Computed values

Si(111), with one H on each top Si atom, then modified (added HCl: 0.9 per nm²), recoil ejection of Cl from the surface, kick along the outward normal to the Cl atom, which has 1 Cl-Si bond to the surface and lies 0.15 Å below the highest atom, 1.15 nm² cell at 0 K / PBEsol on r2SCAN geometries (remark: the same calculation in r2SCAN missed its lab check on differences between elements' cohesive energies) / unrelaxed removal energy of neutral Cl (all atoms fixed) 4.43 eV